Simulation summary

Task: estimate the r2SCAN meta-GGA result for monoclinic LaHO2 in No. 11.
Answer: bulk modulus 93 GPa

Task: estimate the GGA-PBEsol result for the (110) surface of cubic vanadium manganese cobalt silicide VMnCoSi in No. 216 (4.0 Å film) (remark: doubtful).
Answer: mean distance to the nearest neighbour 2.284 Å, distance between the film's outermost nuclei 2.050 Å and shortest distance between two atoms 2.213 Å

Task: estimate the r2SCAN meta-GGA result for the point defect Cd_Ti in tetragonal TiPd2 intermetallic in No. 139 (20% Cd).
Answer: density of states within about 0.4 eV of the Fermi level 0.624 states/eV per atom

Q: What does HSE06 hybrid DFT give for Ir substituting for Pt in fluorite-type PtAl2 in Fm-3m (1 in 8)?
A: The density of states within about 0.4 eV of the Fermi level is 0.345 states/eV per atom.

Q: What does optB86b-vdW give for HfSbTe4 in C2/m?
A: The theoretical band gap is 0.0 eV.

Task: estimate the GGA-PBEsol result for the point defect v_Fe^× in tetragonal Fe2CoGa intermetallic in No. 123 (32-atom cell).
Answer: density of states within about 0.4 eV of the Fermi level 0.831 states/eV per atom, spin polarisation near the Fermi level -56.71 %, net spin moment of the cell 46.03 μB and largest spin moment on one atom 2.520 μB

Task: estimate the vdW-DF-cx result for the point defect v_N^× in tetragonal barium ruthenium nitride Ba2RuN2 in No. 139 (25-atom cell).
Answer: net spin moment of the cell 3 μB and largest spin moment on one atom 1.424 μB

Q: What does r2SCAN meta-GGA give for the (10-10) surface of hexagonal calcium copper germanide CaCu2Ge in No. 194 (3.6 Å film)?
A: The work function is 3.3 eV.